First-principles data

[r2SCAN-D4//ωB97X-D3(BJ) (ωB97X-V for some structures)] gas-phase ligand exchange Mo(N(CH3)2)4 + Si2H6 → MoH(N(CH3)2)3 + CH3N(CH3)SiH2SiH3 (remark: not checked against measurements): enthalpy of the transition state at 298 K relative to the separated reactants for step 2 of 2 on the triplet pathway = 31.8 kJ/mol
[ωB97M-V//ωB97X-D3(BJ)] gas-phase reaction Si(CH3)3(N(CH3)2) + HBr → SiBr(CH3)3 + HN(CH3)2 (remark: this method missed its lab check on activation energies): 298 K enthalpy of the transition structure for elementary step 2 of 2 on the singlet PES relative to infinitely separated reactants = 3.7 kJ/mol
[r2SCAN-D4//ωB97X-D3(BJ)] silylation Pt(acac)2 + SiHCl3 → Pt(SiCl3)(acac) + acacH in the gas phase, Hacac: acetylacetone (enol), acac: acetylacetonate (remark: not checked against measurements): 298 K enthalpy of the transition structure for elementary step 1 of 2 on the singlet PES relative to infinitely separated reactants = 91.1 kJ/mol
[PW6B95-D3(BJ)//ωB97X-D3(BJ)] gas-phase ligand exchange Ti(CH3)2Cp2 + AlCl3 → Ti(CH3)2CpCl + AlCpCl2 (remark: not checked against measurements; a lower saddle may exist): 298 K enthalpy of the transition structure for elementary step 1 of 2 on the singlet PES relative to infinitely separated reactants = 25.5 kJ/mol
[r2SCAN-D4//ωB97X-D3(BJ)] the gas-phase ligand exchange WOF4 + Al(C2H5)3 → WO(C2H5)F3 + Al(C2H5)2F (remark: not checked against measurements): 298 K enthalpy of the transition structure for elementary step 1 of 2 on the singlet PES relative to infinitely separated reactants = -38.7 kJ/mol
[r2SCAN-D4//ωB97X-D3(BJ)] bimolecular gas-phase exchange Ti(CH3)Cl3 + Al(C2H5)3 → Ti(C2H5)(CH3)Cl2 + Al(C2H5)2Cl (remark: not checked against measurements; DFT didn't confirm the whole path; a lower saddle may exist): 298 K enthalpy of the transition structure for elementary step 1 of 2 on the singlet PES relative to infinitely separated reactants = -24.8 kJ/mol
[r2SCAN-D4//ωB97X-D3(BJ)] the gas-phase ligand exchange Pt(CH3)2(cod) + SiH2I2 → Pt(CH3)(cod)I + SiH2ICH3, cod: 1,5-cyclooctadiene (remark: not checked against measurements; part of the path wasn't followed, so the barrier may be higher): 298 K enthalpy of the transition structure for elementary step 2 of 2 on the singlet PES relative to infinitely separated reactants = 86.2 kJ/mol
[CCSD(T)//ωB97X-D3(BJ)] gas-phase insertion pathway from CoCl2 + SiF2 to Co(SiClF2)Cl (remark: the same calculation in ωB97M-V missed its lab check on activation energies; its basis overbinds saddles with such heavy atoms, so the barrier is probably too low): transition-state enthalpy at 298 K relative to the separated reactants, quartet path, step 2 of 2 = -78.9 kJ/mol
[PW6B95-D3(BJ)//ωB97X-D3(BJ)] gas-phase formation of Ir(SiHCl2)(CO)3 and HCl from IrCl(CO)3 and SiH2Cl2 by silylation (remark: not checked against measurements): 298 K enthalpy of the transition structure for elementary step 2 of 2 on the singlet PES relative to infinitely separated reactants = 53.8 kJ/mol
[PW6B95-D3(BJ)//ωB97X-D3(BJ)] bimolecular gas-phase exchange Ti(CH3)2I2 + Al(CH3)3 → Ti(CH3)3I + Al(CH3)2I (remark: not checked against measurements; the saddle lies below the separated products; a lower saddle may exist; part of the path wasn't followed, so the barrier may be higher): activation enthalpy ΔH‡ at 298 K relative to separated reactants (singlet pathway) = 11.3 kJ/mol
[PW6B95-D3(BJ)//ωB97X-D3(BJ)] the gas-phase reaction Al(CH3)3 + Si(OH)3(Si(OH)3) → Al(Si(OH)3)(CH3)2 + Si(OH)3(CH3), second reactant: a molecular model of an oxygen vacancy, which is an Si-Si bond; surface modeled: silica (remark: not checked against measurements; another of the model's groups binds in the highest saddle, which may lie too low): 298 K enthalpy of the transition structure for elementary step 2 of 2 on the singlet PES relative to infinitely separated reactants = -44.9 kJ/mol
[ωB97M-V//ωB97X-D3(BJ)] gas-phase reaction Si(OCH3)3(CH2CH2CH3) + Si(OH)(OSiH3)3 → Si(OH)(OCH3)2(CH2CH2CH3) + Si(OCH3)(OSiH3)3, second reactant: a molecular model of a lone silanol; surface modeled: silica (remark: not checked against measurements; one step's saddle wasn't found in DFT): 298 K enthalpy of the transition structure for elementary step 1 of 2 on the singlet PES relative to infinitely separated reactants = 49.1 kJ/mol